Task: estimate the r2SCAN+rVV10 result for LaRb2CsCl6 [R3].
Answer: density-of-states mass of conduction electrons 37 m₀, electron effective density of states (Nc) at room temperature 5.6e+21 cm^-3, splitting between the lowest and second-lowest conduction bands 0.06 eV, valence-band hole effective mass 26 m₀, m*_DOS,h 25 m₀ and valence-band effective DOS at room temperature 3.1e+21 cm^-3

Task: estimate the r2SCAN result for SrCa4Cu2N4 [P4/ncc].
Answer: density-of-states mass of conduction electrons 0.83 m₀, electron effective density of states (Nc) at room temperature 1.9e+19 cm^-3, splitting between the lowest and second-lowest conduction bands 0.17 eV, valence-band hole effective mass 4.7 m₀, m*_DOS,h 11 m₀ and valence-band effective DOS at room temperature 8.6e+20 cm^-3